crystal, space group, system, method, mean distance to the nearest neighbour [Å], mean distance from the Ga site to its first shell of neighbours [Å]
orthorhombic Ga2Ba2O5, Ima2, on the lattice of Ba2In2O5, DFT (r2SCAN), 2.100, 2.116